r2SCAN meta-GGA run on PrN2 (C2/c, no. 15) (remark: 4f moments left out) finished: magnetic moment per atom = 0.00 μ_B/atom
DFT (PBEsol) run on Pd4HgIn3 (Im-3m) finished: magnetic moment per atom = 0.00 μ_B/atom